r2SCAN+rVV10 gives the reaction Br* + H* → HBr(g) (recombinative desorption) at the two atoms of one dimer (Si-Br and Si-H) on otherwise clean Si(001)-2×1 (2.36 nm² cell) (remark: this method missed its lab check on barriers; a lower path may exist; no saddle was found) an Ea of 3.00 eV.

ωB97M-V//r2SCAN+rVV10 predicts that the reaction O-MoOCl3* + H2S → O-MoOCl2(SH)* + HCl (co-reactant's ligand exchange; following O-H* + MoOCl4 → O-MoOCl3* + HCl; the grafted Mo is bonded to one O of the surface) on α-cristobalite SiO2(101) with 4.9 single silanols per nm² (1.63 nm² cell) (remark: r2SCAN+rVV10 missed its lab check on barriers) has a surface reaction barrier from the adsorbed reactant, E_act of 0.69 eV, an ETS relative to separated reactants of 0.28 eV, an Eb,rev referenced to the adsorbed products of 0.22 eV and a maximum uphill energy along the full pathway through desorption, from any state to any later one of 0.69 eV.